Relaxed structures from a DFT study of these cases:
- interstitial P in Ni2Si (Pnma); P takes a site of Si and pushes that atom out
- a neutral Ni vacancy in Ni2Si (Pnma); the lowest of the inequivalent Ni sites
- P trapped at a vacancy of Ni in Ni2Si (Pnma); the lowest of the inequivalent Ni sites
- a neutral Si vacancy in Ni2Si (Pnma)
- P trapped at a vacancy of Si in Ni2Si (Pnma)
- P migration by the interstitial mechanism in Ni2Si (Pnma); at rest P takes a site of Si and pushes that atom out

They can include metastable forms, forms that only their symmetry keeps from distorting, and reference structures, such as a clean host or a free molecule. Many lattices were held, and may come from another functional. Learned potentials proposed many of the starting structures, and made any amorphous part.

A supercell (64 Ni, 1 P and 31 Si atoms), relaxed in r2SCAN:
96
Lattice="0 7.394 7.0094 0 -7.394 7.0094 9.878 0 -7.0094" pbc="T T T"
Ni 9.035 0.922 -3.919
Ni 5.819 -0.925 -3.079
Si 8.442 -0.924 -2.687
Si 8.46 2.778 -2.692
Ni 7.205 -2.785 -2.052
Ni 7.204 0.936 -2.054
Ni 9.666 -2.779 -1.443
Ni 4.736 0.919 -1.444
Ni 9.666 0.931 -1.443
Ni 9.673 4.708 -1.378
Si 5.997 -0.924 -0.798
Si 5.977 2.766 -0.804
Ni 8.256 -4.634 -0.419
Ni 3.309 -0.923 -0.432
Ni 8.27 -0.923 -0.405
Ni 8.256 2.785 -0.419
Ni 6.574 -2.773 0.425
Ni 1.645 0.897 0.401
Ni 6.574 0.925 0.424
Ni 6.511 4.619 0.42
Si 8.764 -6.476 0.826
Si 3.909 -2.773 0.799
Si 8.849 -2.782 0.812
Si 3.91 0.926 0.798
Si 8.849 0.934 0.812
Si 8.764 4.628 0.827
Ni 0.2 -0.923 1.343
Ni 5.144 -4.615 1.445
Ni 5.147 -0.924 1.435
Ni 5.145 2.768 1.445
Ni 7.62 -4.616 2.069
Ni 2.679 -0.924 2.07
Ni 7.618 -0.925 2.064
Ni 2.673 2.772 2.051
Ni 7.621 2.766 2.069
Ni 7.615 6.47 2.074
Si 6.375 -6.463 2.709
Si 1.423 -2.772 2.687
Si 6.365 -2.771 2.704
Si 1.423 0.924 2.687
Si 6.364 0.923 2.704
Si 6.378 4.614 2.708
Ni 4.09 -2.77 3.079
Ni 9.032 -2.771 3.104
Ni 4.09 0.923 3.079
Ni 9.033 0.922 3.104
Ni 4.107 4.611 3.078
Ni 9.034 4.623 3.091
Ni 0.843 -4.624 3.919
Ni 5.775 -4.618 3.925
Ni 0.827 -0.924 3.899
Ni 5.786 -0.924 3.926
Ni 0.843 2.777 3.919
Ni 5.776 2.77 3.926
Si 3.499 -4.617 4.298
Si 3.511 -0.924 4.311
Si 8.407 -0.925 4.307
Si 3.5 2.769 4.299
Si 8.46 2.767 4.317
Si 3.562 6.47 4.291
Ni 2.273 -6.467 4.923
Ni 2.246 -2.764 4.937
Ni 2.246 0.917 4.936
Ni 2.273 4.62 4.923
Ni 7.189 -2.787 4.955
Ni 7.188 0.94 4.954
Ni 4.71 -2.786 5.557
Ni 9.673 0.839 5.63
Ni 4.709 0.939 5.556
Ni 4.736 4.627 5.567
Si 1.028 -4.637 6.201
Si 1.029 -0.924 6.197
Si 5.899 -0.923 6.215
Si 1.028 2.789 6.201
Si 5.977 2.78 6.206
P 1.129 6.47 6.191
Ni 3.304 -4.625 6.582
Ni 3.304 -0.923 6.597
Ni 8.134 -0.924 6.591
Ni 3.303 2.779 6.582
Ni 1.614 -2.775 7.424
Ni 1.613 0.928 7.424
Ni 6.511 0.929 7.429
Ni 1.644 4.65 7.41
Si 3.889 -2.776 7.81
Si 3.889 0.929 7.81
Ni 0.21 -4.649 8.44
Ni 0.21 2.802 8.441
Ni 0.213 -0.924 8.474
Ni 5.132 -0.923 8.478
Ni 2.673 -0.925 9.094
Ni 2.673 2.775 9.06
Si 1.415 -2.77 9.705
Si 1.416 0.921 9.705
Ni 4.105 0.934 10.087
Ni 0.834 -0.924 10.98
